Computed values

formula	space group	functional	remark	ΔH$_{mix}$ from the P63/mmc end members Zn and Ag [meV atom⁻¹]
ZnAg$_3$	P6$_3$/mmc, no. 194	PET-OMAD-S (machine-learned potential)	doubtful: the cell and its end members may not have kept one structure	-49.86